First-principles data

reaction CN* → C* + N* on Sc/Si-terminated ScSi(010) (axes c < a < b) by optB88-vdW//rev-vdW-DF2 (remark: not checked against measurements) => ΔE of reaction with adsorbates at infinite separation 0.96 eV
rutile GeO2 (space group P42/mnm), Ni on Ge's site, net spin 0 μB at charge 0 and 1 μB at charge -1 by r2SCAN meta-GGA (remark: such barriers missed their lab check, and real ones can be far lower) => Marcus barrier for electron capture in charge state 0 0.17 eV, classical activation energy for hole capture at charge -1, from the CC diagram 0.00 eV, non-radiative hole-capture barrier by Marcus theory, starting from charge state -1 0.00 eV
4H-silicon carbide, B incorporated on the Si sublattice paired with Mg incorporated on the Si sublattice (BSi–MgSi), ground-state configuration in each charge state by HSE06 hybrid DFT (remark: not checked against measurements) => formation energy relative to the unstrained crystal at -1.5% hydrostatic volume strain, charge -2, Fermi energy at the valence band edge 28 meV, formation energy relative to the unstrained crystal at +1.5% hydrostatic volume strain, charge -2, Fermi energy at the valence band edge -33 meV, change in defect formation energy at -2% biaxial strain in the (001) plane for charge state -2, with the Fermi level at the VBM -149 meV, change in defect formation energy at +2% biaxial strain in the (001) plane for charge state -2, with the Fermi level at the VBM -289 meV, change in defect formation energy at -1% strain under uniaxial stress along [100] for charge state -2, most favorable orientation, Fermi level at the VBM -140 meV, change in defect formation energy at +1% strain under uniaxial stress along [100] for charge state -2, most favorable orientation, Fermi level at the VBM -103 meV
antipolar orthorhombic (Pbca) ZrO2 with V on 3.12% of the cation sites and N on 1.56% of the anion sites, stress-free, one quasi-random Zr31VO63N cell by DFT-LDA (remark: not checked against measurements) => shortest pseudocubic lattice parameter 4.975 angstrom, intermediate pseudocubic lattice constant 5.022 angstrom, longest pseudocubic lattice parameter 5.203 angstrom
GaN(10-10) with NH2 singly capping each uppermost Ga and H singly capping each uppermost N, at an adsorbed HCl loading of 6.1 per nm², reaction HCl(g) → HCl(surface, split or whole), 0.99 nm^2 surface supercell by r2SCAN+rVV10 (remark: not checked against measurements) => mean reaction energy between zero coverage and this coverage -1.53 eV, average reaction energy from 4.1 per nm² to this coverage -1.08 eV
ordered Hf0.5Zr0.5O2 (space group Pc), Hf vacancy (VHf), total spin moment of 0 μB in the -2 charge state and 1 μB in the -3 charge state, with a metastable structure in the -3 charge state by HSE06 hybrid DFT (remark: a lower electronic state was found; one charge is never the lowest (negative U); one vibration describes it poorly; from an extrapolated curve; such values missed their lab check) => HR factor, q = -3, starting at the q = -2 geometry 87
interstitial fluorine in amorphous indium zinc oxide (In:Zn = 2:1), site where it relaxes to a fluoride ion in charge state -1, d(F–Zn) = 1.95, 2.47 Å, d(F–In) = 2.30 Å, EF = E_CBM, μ_F = ½E(F2) by DD-PBE0 (remark: a learned potential made the glass; not checked against measurements; one site in one model; includes a lasting rearrangement of the glass) => energy required to form the defect in charge state -1 -3.33 eV
a bilayer of GaSe-type Ga2SSe (S-Ga-Ga-Se from the bottom) on ZrS2 in AbC CbbC stacking, sites lettered from the bottom, anions in capitals, strained to a common lattice by rev-vdW-DF2 (remark: not checked against measurements) => dipole potential step (upper vacuum relative to lower vacuum) 423.3 mV